wurtzite ZnO (space group P63mc, hexagonal), Na–Cu defect pair (Na(Zn)–Cu(Zn)), charge 0, spin 1, about Cs symmetry, nucleus: Na with 4 O at 2.17 to 2.25 Å, part of the defect, 3.17 Å from the atom with the most spin | r²SCAN on HSE06 geometries | ²³Na quadrupolar coupling constant CQ 1.38 MHz | net spin within the atom's Voronoi cell 0.002 electrons
α-quartz SiO2, Na–Sn defect pair (Na(i)–Sn(Si)), charge 0, spin 1/2, about C1 symmetry, nucleus: Na with 6 O at 2.19 to 2.42 Å, part of the defect, 2.89 Å from the atom with the most spin | hybrid DFT (HSE06) | ²³Na quadrupolar coupling constant CQ -3.77 MHz | quadrupole asymmetry parameter 0.37 | net spin within the atom's Voronoi cell 0.000 electrons
B1 MgO, Na–B defect pair (Na(Mg)–B(Mg)), charge -1, spin 1/2, about Cs symmetry, nucleus: Na with 6 O at 2.17 to 2.23 Å and 1 B at 2.56 Å, part of the defect, 2.56 Å from the atom with the most spin | DD-PBE0 on HSE06 geometries | ²³Na quadrupolar coupling constant CQ -1.10 MHz | net spin within the atom's Voronoi cell 0.004 electrons